Computed values

Within r2SCAN+rVV10, CsGaSe2-mC16 [C2/c] is found to have a lowest optical vibration at Γ of 30 cm⁻¹ and a highest vibration at Γ, with the longitudinal shift of 290 cm⁻¹.

Within Boltzmann equation in PET-MAD, on a structure that the potential relaxed and DFT didn't, Hf2N2S [P63/mmc] (temperature: 300) is found to have a share of the lattice thermal conductivity that is tunnelling between modes at 300 K by the Boltzmann equation in a learned potential of 1 %, a share of the heat-carrying phonons' scattering that is by four-phonon collisions at 300 K by the Boltzmann equation in a learned potential of 5 % and a free path beyond which half of the heat is carried at 300 K by the Boltzmann equation in a learned potential of 36.2 nm.